With DFT-PBE, we obtain for a FeB-type HfSi(100) slab [Pnma] (10.2 Å film) (remark: doubtful: it includes the strain energy of another functional's geometry) a surface energy γ of 2.53 J/m².
Calculations on a PtLi2Sb(110) slab [F-43m] (13.5 Å film) with DFT (r2SCAN) yield a surface energy γ of 0.71 J/m².
Calculations on the (100) surface of HInO2 [Pmn21] (13.3 Å film) with DFT-PBE yield a surface energy γ of 1.09 J/m².
Calculations on a GaYMg(10-10) slab [P-62m] (6.2 Å film) with PET-OMAD-S (machine-learned potential) yield a surface energy γ of 1.26 J/m².
With PBE+D3(BJ), we obtain for the (11-20) surface of Cd5S3Se2 [R3m] (8.5 Å film) (remark: doubtful: it includes the strain energy of another functional's geometry) a surface energy γ of 0.54 J/m².
Calculations on a bcc Mo(110) slab (13.2 Å film) with PET-OMat-S (machine-learned potential) yield a surface energy γ of 2.78 J/m². Experimentally, Mo (bcc, Im-3m) has a mean surface energy of 2.2 J/m².
With PET-OMat-S (machine-learned potential), we obtain for a Pd2CoTi3Ge3(010) slab [Amm2] (22.9 Å film) a surface energy γ of 1.80 J/m².
With WC, we obtain for an α-cristobalite SiO2(001) slab [P4_12_12] (5.3 Å film) (remark: doubtful: it includes the strain energy of another functional's geometry) a surface energy γ of 1.96 J/m². Experimentally, SiO2 (amorphous) has a mean surface energy of 0.26 J/m² (296 K, total surface energy, anhydrous, heat of solution).
With SevenNet-0 (machine-learned potential), we obtain for a NbTi2N3(100) slab [C2/m] (19.4 Å film) a surface energy γ of 0.93 J/m².
Calculations on an ordered Hf0.5Zr0.5O2(010) slab [Pc] (5.0 Å film) with PET-OMat-S (machine-learned potential) yield a surface energy γ of 1.46 J/m².
With DFT-PBE, we obtain for a Na2HCl(11-20) slab [R-3m] (3.7 Å film) (remark: doubtful: it includes the strain energy of another functional's geometry) a surface energy γ of 0.23 J/m².
With MACE-MPA-0 (machine-learned potential), we obtain for a TaAlO4(001) slab [C2/m] (18.5 Å film) a surface energy γ of 0.77 J/m².
With DFT-PBE, we obtain for a FeMoP(010) slab [Pnma] (5.5 Å film) (remark: doubtful: it includes the strain energy of another functional's geometry) a surface energy γ of 2.80 J/m².
Calculations on an Al2InSb3(11-20) slab [P3m1] (6.7 Å film) with DFT (r2SCAN) yield a surface energy γ of 0.58 J/m².
With DFT-PBEsol, we obtain for a CoVSi(110) slab [F-43m] (15.3 Å film) (remark: doubtful: it includes the strain energy of another functional's geometry) a surface energy γ of 3.10 J/m².
With PET-OMAD-S (machine-learned potential), we obtain for a HfGeTe4(110) slab [Cmc2_1] (11.5 Å film) a surface energy γ of 0.62 J/m².
With DFT-PBE, we obtain for a Cs3OCl(010) slab [Pnma] (6.7 Å film) a surface energy γ of 0.13 J/m².
Calculations on a SrSO3(010) slab [P2_1/m] (13.1 Å film) with MACE-MPA-0 (machine-learned potential) yield a surface energy γ of 0.52 J/m².
Calculations on a WSiGe(0001) slab [P3_212] (8.9 Å film) with DFT (LDA) (remark: doubtful: it includes the strain energy of another functional's geometry) yield a surface energy γ of 1.87 J/m².
Calculations on a FeNi(100) slab [C2/m] (8.2 Å film) with CHGNet 0.3.0 (machine-learned potential) yield a surface energy γ of 1.10 J/m².
With WC, we obtain for an Al4CuPt(100) slab [I422] (6.1 Å film) a surface energy γ of 1.65 J/m².
With DFT-PBE, we obtain for the (001) surface of InGaAlN3 [P21] (14.6 Å film) (remark: doubtful: it includes the strain energy of another functional's geometry) a surface energy γ of 1.95 J/m².
Calculations on the (0001) surface of Co2Ni [P-3m1] (6.0 Å film) with DFT (r2SCAN) (remark: doubtful: it includes the strain energy of another functional's geometry) yield a surface energy γ of 2.48 J/m².
Calculations on an ordered Zr0.5Ti0.5C(110) slab [P4/mmm] (4.5 Å film) with DFT-PBE yield a surface energy γ of 1.55 J/m².